DFT results

r2SCAN meta-GGA predicts that HZO (space group Pmn2₁, #31) has a K0 of 249 GPa.
MACE-MPA-0 (machine-learned potential) gives La₂CdCuSi₂ (space group P6̄m2, #187) a K0 of 66 GPa.
SevenNet-0 (machine-learned potential) predicts that In₂GaAl₂N₅ (space group R3m, #160) has a K0 of 162 GPa.
DFT (PBEsol) predicts that NbMo (space group Imma) has a K0 of 232 GPa.
MACE-MPA-0 (machine-learned potential) gives Al₄GeO₈ (space group C2/m, #12) a K0 of 169 GPa.
MACE-MPA-0 (machine-learned potential) predicts that ZrRu₄Si₃ (space group P4/mmm, #123) has a K0 of 271 GPa.
r2SCAN meta-GGA gives EuMoCoP2 (space group I-4m2) (remark: doubtful: it relaxed to a cell whose proportions differ from the given one's by over 8%) a K0 of 78 GPa.
DFT (PBEsol) gives Nb₂W₃ (space group R3̄m, #166) a K0 of 266 GPa.
PET-OMAD-S (machine-learned potential) predicts that La₂PdCu (space group Amm2, #38) (remark: doubtful: it relaxed to a cell whose proportions differ from the given one's by over 8%) has a K0 of 60 GPa.
r2SCAN meta-GGA predicts that Sr₂CdC₃N₆ (space group C2/m, #12) has a K0 of 72 GPa.
PET-MAD-S 1.6 (machine-learned potential) predicts that In₃Ga₃P₄Sb₂ (space group P3m1, #156) has a K0 of 60 GPa.
DFT (PBEsol) predicts that Y₂Ag₃Pt₃P₂ (space group Fmm2, #42) has a K0 of 128 GPa.
DFT (PBEsol) gives BaSnTe2 (space group R-3m) a K0 of 38 GPa.
DFT (PBEsol) predicts that KAg₂Sb (space group Fm3̄m, #225) has a K0 of 49 GPa.
PET-OMat-S (machine-learned potential) gives IrRhPt₄Al₆ (space group I4/mmm, #139) a K0 of 157 GPa.
PET-OMAD-S (machine-learned potential) predicts that NaAgS (space group P63/mmc) has a K0 of 39 GPa.
PET-MAD-S 1.6 (machine-learned potential) gives TiSi₃C₄ (space group R3m, #160) a K0 of 197 GPa.
MACE-MPA-0 (machine-learned potential) gives LiLu₂TaO₆ (space group P2₁/c, #14) a K0 of 98 GPa.
PET-MAD-S 1.6 (machine-learned potential) predicts that Na₃Li₃TePo₂ (space group Imm2, #44) has a K0 of 21 GPa.
DFT (PBEsol) predicts that Pt₁₀SnGe (space group P1̄, #2) has a K0 of 244 GPa.
SevenNet-0 (machine-learned potential) predicts that Ca₂Pd₃Ga (space group R3̄m, #166) has a K0 of 90 GPa.
PET-MAD-S 1.6 (machine-learned potential) predicts that MgZn₂SSe₂ (space group Immm, #71) has a K0 of 77 GPa.
PET-MAD-S 1.6 (machine-learned potential) gives Ti₂PtCuAl₄ (space group Amm2, #38) a K0 of 123 GPa.
HSE06 hybrid DFT predicts that RuNi2Al3 (space group P4/mmm) has a K0 of 186 GPa.